Relaxed structures from a DFT study of La on In's site in InAl3P4 (P-43m)

They can include metastable forms and reference structures, such as a clean host or a free molecule. Learned potentials proposed many of the starting structures, and made any amorphous part.

A periodic cell (Al18In5LaP24, charge +2), relaxed in HSE06 with forces of up to 0.18 eV/Å left:
48
Lattice="-5.5794 -5.5794 5.5794 -5.5794 5.5794 5.5794 -5.5794 0 -11.1589" pbc="T T T"
P -9.723 -1.526 -6.996
P -7.097 1.418 -7.025
La -11.171 -4.989 -5.561
Al -8.228 -2.76 -5.613
In -5.592 -0.018 -5.628
Al -8.429 2.8 -5.585
P -12.56 4.154 -4.168
P -6.994 -1.449 -4.096
P -9.713 1.431 -4.135
P -9.376 -3.902 -3.769
Al -2.89 -0.114 -2.919
Al -13.944 -0.078 -2.782
Al -8.376 0.002 -2.812
Al -11.159 2.782 -2.826
Al -5.597 2.753 -2.809
Al -11.22 -2.749 -2.659
P -12.587 1.402 -1.483
P -7.041 1.428 -1.466
P -6.991 -4.13 -1.414
P -4.12 -1.487 -1.447
P -9.684 -1.441 -1.439
P -9.714 4.074 -1.438
Al -8.368 -2.81 -0.006
In -11.159 -0.006 0.034
In -5.571 -0.006 -0.039
Al -8.366 2.743 -0.003
P -9.746 -4.133 1.397
P -12.614 -1.49 1.438
P -7.051 -1.449 1.437
P -7.021 4.078 1.431
P -9.692 1.431 1.461
P -4.147 1.405 1.479
Al -5.505 -2.754 2.656
Al -2.795 -0.081 2.778
Al -8.358 0.001 2.804
Al -11.136 2.757 2.798
Al -5.576 2.789 2.822
Al -13.843 -0.122 2.908
P -7.349 -3.902 3.766
P -9.742 -1.45 4.085
P -7.021 1.43 4.127
P -4.187 4.17 4.169
Al -8.505 -2.758 5.602
In -11.146 -0.02 5.611
In -5.579 -0.01 5.576
Al -8.312 2.793 5.575
P -7.011 -1.53 6.992
P -9.642 1.413 7.013

A periodic cell (Al18In5LaP24, charge -2), relaxed in HSE06:
48
Lattice="-5.5794 -5.5794 5.5794 -5.5794 5.5794 5.5794 -5.5794 0 -11.1589" pbc="T T T"
P -7.007 1.429 -7.054
P -9.726 -1.444 -7.01
Al -8.363 -2.779 -5.582
In -5.545 -0.001 -5.595
Al -8.349 2.742 -5.605
La -11.175 5.529 -5.531
P -7.011 -1.425 -4.143
P -9.695 1.466 -4.116
P -9.555 -4.003 -3.979
Al -2.841 0.005 -2.854
Al -11.158 -2.773 -2.794
Al -5.573 -2.742 -2.794
Al -13.919 0.024 -2.811
Al -8.354 -0.003 -2.791
Al -11.175 2.725 -2.753
P -4.096 -1.459 -1.459
P -9.709 -1.421 -1.45
P -7.032 1.486 -1.474
P -9.703 4.115 -1.478
P -7.006 -4.081 -1.429
P -12.613 1.413 -1.404
In -5.588 -0.004 -0.057
Al -8.36 -2.723 -0.005
In -11.137 -0.014 0.048
Al -8.37 2.818 -0.009
P -9.719 -4.077 1.414
P -7.01 -1.422 1.442
P -4.125 1.427 1.408
P -12.636 -1.458 1.451
P -9.698 1.483 1.461
P -7.041 4.118 1.459
P -1.63 -1.623 1.627
Al -5.573 -2.786 2.79
Al -11.158 -2.743 2.778
Al -13.889 0.003 2.845
Al -8.375 -0.005 2.774
Al -2.826 0.03 2.809
Al -5.569 2.74 2.752
P -7.16 -4.025 3.984
P -9.712 -1.434 4.125
P -7.048 1.465 4.112
Al -8.364 -2.785 5.569
In -11.184 -0.016 5.573
In -5.577 0.045 5.572
Al -8.405 2.725 5.595
P -7.008 -1.441 7
P -9.741 1.413 7.046
P -9.563 -1.582 9.546

A periodic cell (Al18In5LaP24, charge +1, net moment 1 μB), relaxed in DD-RSH-CAM:
48
Lattice="-5.5794 -5.5794 5.5794 -5.5794 5.5794 5.5794 -5.5794 0 -11.1589" pbc="T T T"
P -7.073 1.424 -7.056
P -9.721 -1.508 -7.011
La -11.168 -5.117 -5.552
Al -8.272 -2.76 -5.591
In -5.584 -0.004 -5.628
Al -8.395 2.777 -5.59
P -6.995 -1.441 -4.109
P -9.706 1.437 -4.132
P -12.608 4.087 -4.126
P -9.413 -3.93 -3.823
Al -2.877 -0.073 -2.899
Al -13.939 -0.064 -2.785
Al -8.37 -0.001 -2.806
Al -11.159 2.762 -2.8
Al -5.589 2.767 -2.809
Al -11.182 -2.751 -2.701
P -4.114 -1.483 -1.455
P -12.606 1.414 -1.461
P -7.043 1.447 -1.475
P -9.706 4.084 -1.451
P -6.994 -4.121 -1.41
P -9.691 -1.43 -1.434
Al -8.366 -2.794 -0.003
In -11.157 0.002 0.037
In -5.572 0.004 -0.045
Al -8.367 2.758 -0.004
P -9.741 -4.124 1.398
P -12.62 -1.484 1.445
P -7.039 -1.431 1.426
P -7.03 4.087 1.441
P -9.69 1.448 1.467
P -4.126 1.42 1.456
Al -5.555 -2.759 2.697
Al -2.806 -0.068 2.781
Al -8.361 -0.002 2.796
Al -11.144 2.77 2.798
Al -5.577 2.772 2.796
Al -13.853 -0.079 2.892
P -7.301 -3.948 3.831
P -9.739 -1.442 4.096
P -7.029 1.438 4.122
P -4.146 4.109 4.132
Al -8.46 -2.763 5.573
In -11.151 -0.009 5.612
In -5.58 -0.009 5.577
Al -8.349 2.768 5.579
P -7.02 -1.51 7.004
P -9.669 1.421 7.043

A periodic cell (Al18In5LaP24), relaxed in DD-RSH-CAM:
48
Lattice="-5.5794 -5.5794 5.5794 -5.5794 5.5794 5.5794 -5.5794 0 -11.1589" pbc="T T T"
P -7.015 1.426 -7.065
P -9.721 -1.468 -7.015
La -11.164 -5.531 -5.569
Al -8.319 -2.745 -5.564
In -5.554 0.002 -5.612
Al -8.338 2.745 -5.594
P -6.992 -1.417 -4.12
P -9.701 1.454 -4.126
P -9.55 -3.975 -3.973
P -12.729 3.973 -4.005
Al -5.571 -2.783 -2.787
Al -11.144 -2.742 -2.75
Al -13.917 -0.026 -2.811
Al -8.364 0.008 -2.795
Al -2.829 0.01 -2.84
Al -11.163 2.739 -2.75
P -4.101 -1.465 -1.466
P -7.037 1.468 -1.472
P -9.689 4.109 -1.469
P -7.012 -4.104 -1.426
P -9.698 -1.411 -1.427
P -12.622 1.421 -1.419
In -5.572 0.004 -0.053
Al -8.366 -2.769 -0.003
In -11.158 0.002 0.044
Al -8.368 2.783 -0.004
P -9.722 -4.104 1.42
P -7.034 -1.409 1.418
P -4.111 1.424 1.415
P -12.632 -1.463 1.457
P -9.698 1.468 1.466
P -7.046 4.111 1.458
Al -5.591 -2.744 2.742
Al -5.574 2.743 2.745
Al -11.166 -2.784 2.778
Al -13.905 0.01 2.832
Al -8.369 0.008 2.786
Al -2.823 -0.028 2.808
P -7.179 -3.98 3.967
P -4.019 3.985 4.008
P -9.739 -1.422 4.11
P -7.035 1.454 4.119
Al -8.413 -2.747 5.556
In -11.177 -0.002 5.599
In -5.578 0.007 5.576
Al -8.401 2.74 5.587
P -7.016 -1.466 7.009
P -9.723 1.423 7.057

A periodic cell (Al18In5LaP24, charge -1, net moment 1 μB), relaxed in DD-RSH-CAM:
48
Lattice="-5.5794 -5.5794 5.5794 -5.5794 5.5794 5.5794 -5.5794 0 -11.1589" pbc="T T T"
La -5.595 0.004 -11.134
P -7.013 1.429 -7.062
P -9.723 -1.456 -7.013
Al -8.344 -2.767 -5.575
In -5.553 0.001 -5.605
Al -8.342 2.742 -5.598
P -7.005 -1.424 -4.132
P -9.696 1.461 -4.119
P -9.552 -3.993 -3.975
P -12.757 3.963 -3.979
Al -11.151 -2.761 -2.775
Al -5.573 -2.763 -2.792
Al -13.922 0 -2.806
Al -8.359 0.004 -2.794
Al -2.836 0.008 -2.848
Al -11.168 2.731 -2.751
P -4.098 -1.463 -1.465
P -7.034 1.477 -1.474
P -9.693 4.111 -1.474
P -7.009 -4.091 -1.428
P -9.703 -1.418 -1.441
P -12.618 1.418 -1.413
In -5.578 0.001 -0.052
Al -8.363 -2.747 -0.004
In -11.148 -0.005 0.045
Al -8.368 2.799 -0.006
P -9.721 -4.09 1.416
P -7.022 -1.416 1.431
P -4.115 1.428 1.413
P -12.634 -1.462 1.457
P -9.696 1.477 1.464
P -7.045 4.113 1.46
Al -5.571 2.743 2.75
Al -11.161 -2.765 2.779
Al -5.581 -2.766 2.768
Al -13.896 0.008 2.84
Al -8.37 0.003 2.781
Al -2.822 0.001 2.806
P -7.175 -3.999 3.971
P -4.001 3.989 3.991
P -9.723 -1.428 4.116
P -7.042 1.462 4.114
Al -8.388 -2.765 5.563
In -11.179 -0.008 5.588
In -5.579 0.024 5.575
Al -8.403 2.734 5.591
P -7.015 -1.454 7.009
P -9.73 1.42 7.053

A periodic cell (Al18In5LaP24, charge +1, net moment 1 μB), relaxed in DD-RSH-CAM with forces of up to 0.20 eV/Å left:
48
Lattice="-5.5794 -5.5794 5.5794 -5.5794 5.5794 5.5794 -5.5794 0 -11.1589" pbc="T T T"
P -7.038 1.414 -7.068
Al -8.274 -2.682 -5.642
In -5.543 0.023 -5.604
Al -8.383 2.749 -5.621
La -10.942 -5.437 -5.381
P -6.998 -1.407 -4.117
P -9.721 1.452 -4.143
P -9.365 -3.759 -3.779
Al -8.377 0.028 -2.804
Al -2.802 -0.011 -2.814
Al -11.197 2.747 -2.799
Al -5.594 2.783 -2.805
Al -11.226 -2.68 -2.703
P -4.12 -1.468 -1.478
P -12.639 1.41 -1.452
P -7.044 1.462 -1.474
P -9.73 4.102 -1.483
P -7.012 -4.094 -1.429
P -9.691 -1.409 -1.429
Al -8.371 -2.775 0.014
In -11.17 0.013 0.038
In -5.587 -0.014 -0.047
Al -8.383 2.777 -0.022
P -9.703 -4.112 1.447
P -12.646 -1.475 1.427
P -7.036 -1.436 1.437
P -4.14 1.429 1.413
P -7.067 4.106 1.432
P -9.703 1.463 1.455
Al -5.62 2.741 2.73
Al -5.607 -2.794 2.755
Al -8.382 -0.011 2.776
Al -2.833 -0.026 2.76
Al -11.146 2.795 2.779
Al -13.864 -0.051 2.876
P -4.102 4.016 4.015
P -7.08 -4.107 4.064
P -9.728 -1.455 4.097
P -4.155 -1.463 4.114
P -7.056 1.437 4.1
Al -8.404 -2.803 5.537
Al -8.405 2.748 5.548
In -11.166 -0.033 5.587
In -5.596 0.008 5.558
P -7.047 -1.466 6.989
P -9.728 1.435 7.024
P -7.122 4.026 7.061
Al -8.385 -0.029 8.327

A periodic cell (Al18In5LaP24, charge +2), relaxed in DD-RSH-CAM:
48
Lattice="-5.5794 -5.5794 5.5794 -5.5794 5.5794 5.5794 -5.5794 0 -11.1589" pbc="T T T"
P -9.716 -1.529 -7
P -7.103 1.423 -7.034
La -11.17 -4.904 -5.562
Al -8.249 -2.779 -5.602
In -5.598 -0.015 -5.625
Al -8.434 2.803 -5.591
P -12.545 4.166 -4.183
P -7.008 -1.46 -4.092
P -9.715 1.439 -4.136
P -9.376 -3.934 -3.762
Al -2.894 -0.115 -2.933
Al -13.95 -0.084 -2.778
Al -8.378 0.008 -2.819
Al -11.165 2.784 -2.828
Al -5.597 2.753 -2.809
Al -11.214 -2.763 -2.678
P -4.111 -1.49 -1.451
P -9.68 -1.447 -1.457
P -12.599 1.407 -1.488
P -7.044 1.429 -1.464
P -6.986 -4.116 -1.41
P -9.718 4.071 -1.438
Al -8.366 -2.802 -0.006
In -11.162 -0.009 0.028
In -5.567 -0.009 -0.033
Al -8.366 2.745 -0.004
P -9.75 -4.12 1.39
P -12.622 -1.494 1.443
P -7.018 4.073 1.431
P -7.054 -1.456 1.456
P -9.689 1.432 1.459
P -4.136 1.41 1.487
Al -5.512 -2.771 2.677
Al -2.789 -0.087 2.774
Al -8.356 0.007 2.811
Al -11.133 2.759 2.796
Al -5.57 2.793 2.825
Al -13.838 -0.124 2.922
P -7.348 -3.936 3.764
P -9.729 -1.46 4.08
P -7.02 1.44 4.127
P -4.201 4.183 4.184
Al -8.486 -2.776 5.591
In -11.141 -0.019 5.608
In -5.58 -0.014 5.577
Al -8.308 2.796 5.581
P -7.019 -1.534 6.996
P -9.637 1.417 7.02

A periodic cell (Al18In5LaP24, charge +2), relaxed in DD-RSH-CAM with forces of up to 0.11 eV/Å left:
48
Lattice="-5.5794 -5.5794 5.5794 -5.5794 5.5794 5.5794 -5.5794 0 -11.1589" pbc="T T T"
P -9.72 -1.531 -6.998
P -7.103 1.422 -7.028
La -11.178 -4.966 -5.553
Al -8.227 -2.762 -5.612
In -5.595 -0.017 -5.629
Al -8.431 2.802 -5.585
P -12.56 4.155 -4.168
P -6.996 -1.452 -4.092
P -9.71 1.433 -4.132
P -9.371 -3.903 -3.767
Al -2.891 -0.115 -2.921
Al -13.942 -0.079 -2.783
Al -8.376 0 -2.811
Al -11.158 2.783 -2.827
Al -5.596 2.752 -2.809
Al -11.219 -2.754 -2.663
P -12.589 1.405 -1.488
P -7.044 1.429 -1.468
P -6.993 -4.129 -1.415
P -4.118 -1.489 -1.45
P -9.683 -1.445 -1.443
P -9.712 4.071 -1.44
Al -8.369 -2.811 -0.006
In -11.159 -0.006 0.033
In -5.571 -0.006 -0.038
Al -8.366 2.741 -0.003
P -9.746 -4.132 1.398
P -12.616 -1.493 1.441
P -7.055 -1.452 1.439
P -7.023 4.075 1.432
P -9.689 1.432 1.463
P -4.144 1.408 1.484
Al -5.505 -2.755 2.655
Al -2.797 -0.081 2.78
Al -8.359 0 2.805
Al -11.136 2.755 2.798
Al -5.576 2.792 2.824
Al -13.843 -0.123 2.909
P -7.35 -3.903 3.759
P -9.738 -1.454 4.084
P -7.023 1.433 4.124
P -4.19 4.176 4.172
Al -8.501 -2.764 5.6
In -11.143 -0.02 5.613
In -5.579 -0.01 5.576
Al -8.311 2.795 5.574
P -7.013 -1.536 6.993
P -9.635 1.417 7.016

A periodic cell (Al18In5LaP24, charge -2), relaxed in DD-RSH-CAM:
48
Lattice="-5.5794 -5.5794 5.5794 -5.5794 5.5794 5.5794 -5.5794 0 -11.1589" pbc="T T T"
P -7.01 1.431 -7.056
P -9.723 -1.447 -7.013
Al -8.363 -2.78 -5.583
In -5.544 -0.002 -5.594
Al -8.349 2.742 -5.605
La -11.175 5.531 -5.529
P -7.014 -1.428 -4.142
P -9.692 1.468 -4.113
P -9.555 -4.002 -3.978
Al -2.842 0.006 -2.854
Al -11.159 -2.773 -2.794
Al -5.572 -2.741 -2.795
Al -13.92 0.022 -2.81
Al -8.353 -0.003 -2.79
Al -11.174 2.725 -2.753
P -4.093 -1.461 -1.461
P -9.707 -1.424 -1.454
P -7.034 1.488 -1.475
P -9.699 4.113 -1.482
P -7.007 -4.077 -1.431
P -12.615 1.414 -1.407
In -5.588 -0.005 -0.057
Al -8.359 -2.721 -0.005
In -11.137 -0.014 0.048
Al -8.37 2.819 -0.008
P -9.717 -4.073 1.416
P -7.012 -1.425 1.445
P -4.122 1.428 1.411
P -12.64 -1.46 1.453
P -9.696 1.486 1.462
P -7.044 4.116 1.462
P -1.63 -1.625 1.627
Al -5.572 -2.788 2.79
Al -11.159 -2.742 2.779
Al -13.888 0.004 2.846
Al -8.375 -0.005 2.774
Al -2.825 0.028 2.808
Al -5.57 2.74 2.752
P -7.161 -4.024 3.984
P -9.708 -1.437 4.122
P -7.051 1.467 4.109
Al -8.365 -2.785 5.57
In -11.184 -0.017 5.572
In -5.576 0.045 5.572
Al -8.405 2.725 5.594
P -7.01 -1.443 7.002
P -9.737 1.414 7.048
P -9.565 -1.583 9.547
